1. the gas-phase reaction Al(CH3CH(CH2)CH3)2Cl → AlH(CH3CH(CH2)CH3)Cl + CH3C(CH2)CH3: CCSD(T)//PBE0-D3(BJ) (remark: the same calculation in ωB97M-V missed its lab check on main-group barriers) ΔH‡(298 K), single step 116.2 kJ mol⁻¹
2. gas-phase conversion of AlF3 to Al(SiH3)F2 via silylation by Si2H6 with release of SiH3F: r2SCAN-D4//ωB97X-D3(BJ) (remark: not checked against measurements) activation enthalpy at 298 K relative to the separated reactants on the singlet surface 60.6 kJ mol⁻¹
3. gas-phase reaction Si(CH3)2(N(CH3)2)2 + Si(OH)(OSiH3)3 → Si(OH)(CH3)2(N(CH3)2) + Si(OSiH3)3(N(CH3)2), second reactant: a molecular model of a lone silanol; surface modeled: silica: r2SCAN-D4//ωB97X-D3(BJ) (remark: not checked against measurements) activation enthalpy at 298 K relative to the separated reactants on the singlet surface 70.9 kJ mol⁻¹
4. gas-phase reaction HfCp2Cl2 + Si(O)(OSiH3)2 → Hf(OSi(OSiH3)2(cyclo[CHCHCHCHCH]))CpCl2, second reactant: a molecular model of a silanone, which is an Si=O; surface modeled: silica: ωB97M-V//ωB97X-D3(BJ) (remark: not checked against measurements) activation enthalpy at 298 K relative to the separated reactants on the singlet surface 48.6 kJ mol⁻¹